Ag2CdGeSeS3 (space group Cm, monoclinic) was studied in r²SCAN, where its conduction-band effective mass equals 0.14 m_0.
Within r²SCAN, KSrAs (space group F-43m) is found to have a conduction-band effective mass of 0.22 m_0.
InAl4Sb3As2 (space group I-4m2, tetragonal) was studied in MS1, where its conduction-band effective mass equals 0.14 m_0.
Ag3VTe4 (space group P-43m, cubic) was studied in r²SCAN (remark: doubtful), where its conduction-band effective mass equals 3.16 m_0.